Calculated properties

Ti3Si2N6 (R-3m), (0001) surface
functional: r2SCAN meta-GGA
surface energy: 0.1 J/m2

Cu2PtSe4Si(213) surface (I-42m, tetragonal)
functional: r2SCAN meta-GGA
surface energy: 0.2 J/m2

MoAlSi (I4mm), (110) surface
functional: r2SCAN meta-GGA
surface energy: 1.9 J/m2

Si2O3Te (P21), (100) surface
functional: r²SCAN+rVV10
surface energy: 1.1 J/m2

Au6Bi4FeHgSb12(10-11) surface (R-3, rhombohedral)
functional: r2SCAN meta-GGA
remark: perhaps lowered by a distortion
surface energy: 0.5 J/m2

IrPt3Si2 (Pmn21), (031) surface
functional: r2SCAN meta-GGA
surface energy: 1.9 J/m2

Hf2Rh7Sb7Ta4(10-1) surface (P1, triclinic)
functional: r2SCAN meta-GGA
remark: may be polar
surface energy: 1.8 J/m2

LaCuBi2 (P4/nmm), (201) surface
functional: r²SCAN+rVV10
surface energy: 0.9 J/m2

MgPtGe (P-62m), (20-21) surface
functional: GGA-PBEsol
surface energy: 1.2 J/m2

CCl2Nb2 MXene(0001) surface (P-3m1, trigonal)
functional: r²SCAN+rVV10
surface energy: 0.2 J/m2

Ag3Ge4P6Sn(301) surface (I-42m, tetragonal)
functional: r2SCAN meta-GGA
remark: perhaps lowered by a distortion
surface energy: 0.8 J/m2

tetragonal O3PbTi(100) surface (P4mm, tetragonal)
functional: r2SCAN meta-GGA
surface energy: 0.8 J/m2

NaO4Ti5(0001) surface (R-3m, rhombohedral)
functional: r²SCAN+rVV10
surface energy: 1.1 J/m2

TiSe5 (Cmcm), (010) surface
functional: r²SCAN+rVV10
surface energy: 0.1 J/m2

CaFO3Sc2(001) surface (Cmcm, orthorhombic)
functional: GGA-PBEsol
surface energy: 0.9 J/m2

Co6FeGe3(10-2) surface (P21/m, monoclinic)
functional: r2SCAN meta-GGA
surface energy: 1.3 J/m2

V2SiSe2 (P-3m1), (0001) surface
functional: r2SCAN meta-GGA
surface energy: 0.1 J/m2

Nb2B (I4/mcm), (001) surface
functional: r2SCAN meta-GGA
surface energy: 2.7 J/m2

Be2Ca2Si3SrZn(101) surface (Cmcm, orthorhombic)
functional: DFT-LDA
surface energy: 1.2 J/m2

PtTa4Zn2(21-30) surface (P6222, hexagonal)
functional: r2SCAN meta-GGA
surface energy: 2.6 J/m2

BeTe4Zn3(100) surface (P-43m, cubic)
functional: r²SCAN+rVV10
surface energy: 0.6 J/m2

F19H20Mg5O21YZn14(110) surface (P1, triclinic)
functional: r2SCAN meta-GGA
surface energy: 0.7 J/m2

GeHfO6Sr2(311) surface (Fm-3m, cubic)
functional: r2SCAN meta-GGA
surface energy: 1.4 J/m2

FePd13(021) surface (C2/m, monoclinic)
functional: r2SCAN meta-GGA
surface energy: 1.6 J/m2